DFT results

crystal; space group; case; functional; remark; result
ordered Ga₀.₇₅Al₀.₂₅P; P-43m; aluminum-site silver, chemically ordered alloy; HSE; a charge may not be stable; upper limit of the stable charge-state range 1 e
gas-phase reaction TiCl₃F + HF → TiCl₂F₂ + HCl; -; -; ωB97X-D3(BJ); -; "r_Ti–F (new bond in product 1) 1.74 Å; Mayer bond order (MBO) of the newly formed Ti–F bond in the first product 1.02; q_Hirshfeld(Ti) in product 1 0.63 e; r_H–Cl (new bond in product 2) 1.28 Å; Mayer bond order of the second product's new hydrogen–chlorine bond 0.99"
Al(C2H5)2(EtCp) adsorbed on Al-terminated Ni2Al3(10-11); -; -; rev-vdW-DF2; an adsorbate's ring lies on the surface, and has nearly left its metal; "shortest bond between an Al atom of the adsorbate and an Al atom of the surface 2.67 Å; shortest C–Al bond length between adsorbate and surface 2.07 Å; r_max(Al–C), adsorbate-internal bonds 2.38 Å; r_max(C–C), adsorbate-internal bonds 1.57 Å"
Rh in place of one W atom in the top plane of the W(100) surface; -; -; RPBE on rescaled rev-vdW-DF2 geometries; "the same calculation in rev-vdW-DF2 missed its lab check on pure metals; a whole plane shifted sideways, so it may depend on the slab's size"; "ΔE_sub (Rh from Rh(s), W to W(s)) -1.24 eV; energy change on moving the impurity to this site from an equivalent site 4.6 Å below the surface -1.94 eV"
amorphous SiO2 with 4.1 OH per nm²; -; "band of the bend of CH bonded to two C and Hf (mixed with the C-C stretch of CH bonded to two C and Hf; the highest in wavenumber of 6 such; 2 modes per cell) at the reacting site after the step O-H* + (O)2Hf(C5H5)(NMe2)* → (O)3Hf(C5H5)* + HNMe2 (earlier: HfCp(NMe2)3 binds at O-H and loses NMe2 as HNMe2, then the grafted group loses NMe2 as HNMe2 to another O-H), 1.5 nm² cell"; rev-vdW-DF2; "such values missed their lab check in r2SCAN+rVV10; one small patch, and a learned potential made the glass; the product may have lower forms"; intensity-weighted mean harmonic frequency 1426 cm^-1
SiH₂I₂ adsorbed on Ni-terminated δ-Ni₂Si(100) (axes b < a < c) precovered with 5.7 Cl per nm²; -; supercell area of 1.05 nm²; r2SCAN+rVV10//rev-vdW-DF2; "the same calculation in rev-vdW-DF2 missed its lab check on clean surfaces; an adsorbed state may be short-lived; it may split as it lands"; ΔE_ads (negative for stable adsorption) -1.65 eV
O at a subsurface interstitial site of the N-terminated ε-phase TaN(10-11) surface; -; O adlayer at 9.5 at./nm² (8 at./cell), most weakly held atom buried at its energetically preferred site 2.15–4.3 Å down, rest of the layer still on the surface; rev-vdW-DF2; "this method missed its lab check on pure metals; the layer reconstructs the surface, and other reconstructions may be lower; a whole plane shifted sideways, so it may depend on the slab's size; metastable, as a structure with a displaced host atom lies lower; reference state: metastable, as a structure with a displaced host atom lies lower"; energy difference ΔE with respect to O at the surface adsorption site 1.15 eV
ZnInGaO₄ (indium gallium zinc oxide); R3m; interstitial hydrogen atom, ordered host, 1×10²⁰ defects per cm³ in charge state +1, excluding free-carrier scattering; PBEsol (partly with r2SCAN force constants) + T-matrix and Boltzmann transport; "the same calculation in r2SCAN missed its lab check on dopants that give free carriers; the defect's scattering is probably a little low; the real, disordered material conducts heat much less well; rough, as an atom is too loosely held to be harmonic"; "mean phonon relaxation rate due to defect scattering at 1 THz 2.7 ns⁻¹; mean phonon relaxation rate due to defect scattering at 1.5 THz 28 ns⁻¹"
Re(0001) (clean surface); -; ordered monolayer of the amine C18H39N (R-NH2 → RNH2*, R = octadecyl), molecules packed at 5.08 per nm², 1 to a cell; optB88-vdW on rev-vdW-DF2 geometries; "not checked against measurements; noisy by about 0.05 eV"; WF of the uncoated surface 5.25 eV
baddeleyite (zirconium oxide); -; complex of zirconium-site hafnium and an interstitial hydrogen atom, charge -1, atom: O with 1 Hf at 2.09 Å and 3 Zr at 2.14 to 2.32 Å, 2.1 Å from the defect; r2SCAN ΔSCF; such values missed their lab check; "ΔEB(O 1s) relative to the same site in the perfect lattice -0.48 eV; O 1s BE shift referenced to the mean over O sites in the pristine host -0.26 eV; initial-state O 1s binding-energy shift with respect to the corresponding site in the pristine crystal -0.47 eV; core-hole screening component of the oxygen 1s XPS chemical shift vs. the same crystallographic site in the defect-free crystal -0.01 eV"
reaction Ni(iPr-dad)2* → Ni(CH3CH(CH3)NCHCHNC(CH3)CH3)(iPr-dad)* + H* on Ni(111); -; iPr-dad: 1,4-diisopropyl-1,4-diazabutadiene; r2SCAN+rVV10//rev-vdW-DF2; "this method puts whole depositions too far uphill; its magnetic state may differ from rev-vdW-DF2's; close to its periodic image, so may depend on the cell's size"; energy of reaction with all species adsorbed separately -0.99 eV
AlSb (aluminum antimonide); F-43m; recoiling Sb atom, one simulation of a primary knock-on atom with 4 bonds to aluminum, 0 K cell of 144 atoms, launched with 10.9 eV roughly 3° off [-1-1-1] and 3° from head-on toward a bonded neighbor, launch line passing 0.1 Å from the aluminum atom 2.7 Å ahead; r2SCAN molecular dynamics; -; "displacement of the primary knock-on atom from its lattice site at 7.93 fs 0.33 Å; displacement of the primary knock-on atom from its lattice site at 10.72 fs 0.44 Å; displacement of the primary knock-on atom from its lattice site at 16.61 fs 0.66 Å; displacement of the primary knock-on atom from its lattice site at 23.36 fs 0.87 Å; displacement of the primary knock-on atom from its lattice site at 34.66 fs 1.14 Å; displacement of the primary knock-on atom from its lattice site at 50.39 fs 1.41 Å"
a-Ga-Zn-O (cation ratio Ga:Zn = 2:1); -; "O atom (bonded to 3 Ga; 2.74 Å from the defect) at an O vacancy (charge +2; the missing O was bonded to 3 Ga; nearest metals Ga at 2.3 Å, Ga at 2.4 Å, Ga at 2.7 Å, Zn at 2.9 Å and Ga at 3.1 Å)"; r²SCAN; "such values missed their lab check; a learned potential made the glass; includes a lasting rearrangement of the glass"; "¹⁷O quadrupole coupling constant (C_Q) 5.70 MHz; asymmetry parameter of the nuclear quadrupole interaction 0.82"
a-In-Ga-O (cation ratio In:Ga = 1:5); -; "O atom (bonded to 1 In and 2 Ga; to 2 In and 1 Ga without the defect; 2.70 Å from the defect) at interstitial H (charge -1; as H on metal; nearest metals In at 1.8 Å, Ga at 2.5 Å, Ga at 2.7 Å, Ga at 2.9 Å and Ga at 3.0 Å)"; HSE06 on r2SCAN geometries; "such values missed their lab check; a learned potential made the glass; usually not the lowest form at this charge"; ¹⁷O quadrupole coupling constant (C_Q) 3.60 MHz
reaction H₂O + HfF₃(NH₂) → NH₃ + HfF₃(OH) in aqueous solution; -; undissociated solutes at 1 mol L⁻¹ in pure water, no explicit solvent molecules; ωB97M-V/SMD//B3LYP-D4; checked against only a few measurements; "Gibbs free energy of reaction at 25 °C -72.1 kJ/mol; electronic reaction energy ΔE -60.8 kJ/mol"
SiH₄ on Si-precovered Ru(10-15) (5.9 Si/nm²); -; supercell area of 1.35 nm²; optB88-vdW//rev-vdW-DF2; "the same calculation in rev-vdW-DF2 missed its lab check on clean surfaces; it may split as it lands"; ΔE_ads (negative for stable adsorption) -1.74 eV
N on O's site with added H near the interface of amorphous SiO2 on amorphous InGaZnO4; -; 6.5 Å into the amorphous InGaZnO4 from interface 1; HSE; "one site in one model; this method missed its lab check"; isotropic part of the 14N hyperfine tensor at the atom with the largest spin, charge state +1 33.8 MHz
reaction Ni(tmeda)Cl* + Al(CH3)3Cl* → Ni(tmeda)(CH3)Cl* + Al(CH3)2Cl* on Al-terminated NiAl(100); -; tmeda: tetramethylethylenediamine; RPBE//rev-vdW-DF2; "this method puts whole depositions too far uphill; a bond is so stretched that an adsorbate may be little more than its pieces"; energy of reaction with all species adsorbed separately 0.04 eV
Rh in place of one Ti atom in the top plane of the Ti(0001) surface; -; -; RPBE on rescaled rev-vdW-DF2 geometries; "the same calculation in rev-vdW-DF2 missed its lab check on pure metals; magnetic, but relaxed without spin"; "ΔE_sub (Rh from Rh(s), Ti to Ti(s)) -1.54 eV; energy change on moving the impurity to this site from an equivalent site 4.5 Å below the surface -0.54 eV"
amorphous GeS2; -; reaction S-S + H2O → S-OH + H-S of one molecule with one S-S bond, at one 2.02 Å bond picked as typical, with the attacked S bonded to 1 S and 1 Ge, and the leaving S to 1 S and 1 Ge at an angle of 105° to the bond; r2SCAN+rVV10; "not checked against measurements; a learned potential made the glass"; energy of the unreacted molecule adjacent to the bond vs. the isolated molecule and guest-free glass -0.37 eV
adsorbed atomic Cl on Si-terminated NiSi₂(111) precovered with 7.8 × 10¹⁴ H atoms/cm²; -; supercell area of 1.15 nm²; rev-vdW-DF2; this method missed its lab check on clean surfaces; "ΔE_ads (negative for stable adsorption) -3.12 eV; adsorption energy relative to that on the clean surface (positive = destabilized) 0.45 eV"
MoN (molybdenum mononitride); Pnma; dissolved Ga, rich limits from the elemental reference phases or the onset of spontaneous vacancy formation, neglecting secondary compound phases; RPBE on r2SCAN geometries; "not checked against measurements; the perfect host can distort, which makes this less sure; this route is in doubt"; "equilibrium Ea for interstitial diffusion from the ground-state site, Mo-rich 7.21 eV; equilibrium Ea for interstitial diffusion from the ground-state site, N-rich 7.65 eV"
bare AlN(10-10); -; "Sn atom (in C4H12N2Sn; bonded to 2 N, and to N of the surface) of reacted Sn(NMe2)4 (split into C4H12N2Sn (on Al and N), C2H6N (on Al and N) and C2H6N (on Al)), coverage 0.59 per nm²"; HSE06 ΔSCF on r2SCAN+rVV10 geometries; "its lab check passed, but had no case like this; its calibration, in a metal, may not carry over; other products may be lower"; Sn 3d5/2 BE (vs. E_vac of the adsorbate-free surface, one-point calibration to experiment) 490.23 eV
wurtzite ZnO; P63mc; Cu on Zn's site next to a vacancy of O, net spin 0 μB at charge +1 and 1 μB at charge 0; DD-r2SCAN; "a lower electronic state was found; one charge is never the lowest (negative U); from an extrapolated curve; such values missed their lab check"; energy released on relaxing charge state 0 from the equilibrium geometry of charge state +1 to its own 1.39 eV